{"formula": "AgZnGa", "sg": "F-43m", "xc": "DFT-r2SCAN", "bulk elastic modulus [GPa]": 75}